First-principles data

When FeB$_2$ (space group Pmmn, #59) is calculated with r2SCAN, the wavenumber of the lowest-lying optical phonon at the Brillouin zone centre (negative if imaginary) is 204.9 cm-1.
We ran PET-OMAD-S (machine-learned potential) on Ag$_2$Pt$_5$Cu (space group I4/mmm, #139) and found that its wavenumber of the lowest-lying optical phonon at the Brillouin zone centre (negative if imaginary) is 67.53 cm-1.
We ran PBEsol on Y2Sc3In2N7 (space group R3m) and found that its wavenumber of the lowest-lying optical phonon at the Brillouin zone centre (negative if imaginary) is 62.96 cm-1.
When ordered In$_{0.5}$Ga$_{0.5}$S (space group P2$_1$/m, #11) (+2.4% biaxial strain in the (010) plane, other dimensions held) is calculated with r2SCAN, the wavenumber of the lowest-lying optical phonon at the Brillouin zone centre (negative if imaginary) is 35.88 cm-1.
We ran GFN1-xTB (tight binding) on ordered AlP$_{0.75}$As$_{0.25}$ (space group P-4m2, #115) and found that its wavenumber of the lowest-lying optical phonon at the Brillouin zone centre (negative if imaginary) is 75.57 cm-1.
When LiCaCO$_3$F (space group P-6m2, #187) is calculated with SevenNet-0 (machine-learned potential), the wavenumber of the lowest-lying optical phonon at the Brillouin zone centre (negative if imaginary) is -312.9 cm-1.
When γ′-Ni3Al (space group Pm-3m) (+1% uniaxial strain along [001]) is calculated with r2SCAN, the wavenumber of the lowest-lying optical phonon at the Brillouin zone centre (negative if imaginary) is 216.2 cm-1.
We ran PBEsol on InLaPt$_2$Al$_2$ (space group P-3m1, #164) and found that its wavenumber of the lowest-lying optical phonon at the Brillouin zone centre (negative if imaginary) is 66.15 cm-1.
We ran r2SCAN on MgSc$_2$Ti (space group P4/mmm, #123) and found that its wavenumber of the lowest-lying optical phonon at the Brillouin zone centre (negative if imaginary) is 151.5 cm-1.
We ran PBEsol on PtZnSi (space group F-43m, #216) and found that its wavenumber of the lowest-lying optical phonon at the Brillouin zone centre (negative if imaginary) is 192.4 cm-1.
When Cu$_2$InCoSe$_4$ (space group I-42m, #121) is calculated with PBEsol, the wavenumber of the lowest-lying optical phonon at the Brillouin zone centre (negative if imaginary) is 61.22 cm-1.
We ran r2SCAN on CsNbO$_3$ (space group R3m, #160) and found that its wavenumber of the lowest-lying optical phonon at the Brillouin zone centre (negative if imaginary) is 153.0 cm-1, its average electronic part of the relative permittivity is 4.335, its n$_∞$ (orientational average) is 2.082 and its Δn (n$_e$ − n$_o$) is -0.192.
When B2NP (space group R3m) (-0.75% biaxial strain in the (0001) plane) is calculated with PBEsol, the wavenumber of the lowest-lying optical phonon at the Brillouin zone centre (negative if imaginary) is 191.0 cm-1.
When AgCuTl$_2$Te$_4$ (space group I-4, #82) is calculated with PBEsol, the wavenumber of the lowest-lying optical phonon at the Brillouin zone centre (negative if imaginary) is 32.99 cm-1, the direction-averaged lattice contribution to the thermal conductivity at 300 K is 2.838 W/(m·K), the phonon thermal conductivity perpendicular to the c-axis at 300 K is 2.846 W/(m·K), the lattice thermal conductivity parallel to c (300 K) is 2.823 W/(m·K) and the mean phonon thermal conductivity κ$_{ph}$ at 300 K, excluding phonon-isotope scattering is 2.850 W/(m·K).
When Ti2Bi5O12 (space group C2/m) is calculated with r2SCAN, the wavenumber of the lowest-lying optical phonon at the Brillouin zone centre (negative if imaginary) is -67.22 cm-1.
When BaLaAgS3 (space group Cmcm) (+3% uniaxial strain along [001]) is calculated with MACE-MPA-0 (machine-learned potential), the wavenumber of the lowest-lying optical phonon at the Brillouin zone centre (negative if imaginary) is 40.84 cm-1.
We ran r2SCAN on LaTaN$_2$Te (space group P4mm, #99) and found that its wavenumber of the lowest-lying optical phonon at the Brillouin zone centre (negative if imaginary) is -28.38 cm-1.
We ran HSE06 on Sc$_3$As$_2$S (space group P-3m1, #164) (+3.6% biaxial strain in the (0001) plane) and found that its wavenumber of the lowest-lying optical phonon at the Brillouin zone centre (negative if imaginary) is 110.2 cm-1.
When Gd$_2$Ru$_3$Pt (space group R-3m, #166) is calculated with r2SCAN (remark: doubtful), the wavenumber of the lowest-lying optical phonon at the Brillouin zone centre (negative if imaginary) is 90.52 cm-1.
We ran PBEsol on SrRu$_2$O$_6$ (space group P-31m, #162) (-1.6% biaxial strain in the (10-10) plane) and found that its wavenumber of the lowest-lying optical phonon at the Brillouin zone centre (negative if imaginary) is 99.91 cm-1.
When YHfAl (space group P4/nmm, #129) is calculated with PBEsol, the wavenumber of the lowest-lying optical phonon at the Brillouin zone centre (negative if imaginary) is 69.08 cm-1, the ab-plane electron-phonon resistivity at 300 K is 76.03 μΩ-cm, the phonon-limited electrical resistivity ρ$_c$ at 300 K is 88.30 μΩ-cm, the electron-phonon mass enhancement parameter λ is 0.479 and the electronic mean free path ℓ at 300 K is 2.661 nm.
When Sn$_2$O$_3$ (space group C2/m, #12) (-2% biaxial strain in the (001) plane) is calculated with MACE-MPA-0+D3(BJ) (machine-learned potential), the wavenumber of the lowest-lying optical phonon at the Brillouin zone centre (negative if imaginary) is 65.39 cm-1.
We ran HSE06 on Zr$_3$Pd$_4$P$_4$ (space group I-42m, #121) and found that its wavenumber of the lowest-lying optical phonon at the Brillouin zone centre (negative if imaginary) is -57.68 cm-1.
When TaW$_3$N$_4$ (space group Amm2, #38) is calculated with PET-OMAD-S (machine-learned potential), the wavenumber of the lowest-lying optical phonon at the Brillouin zone centre (negative if imaginary) is 117.9 cm-1.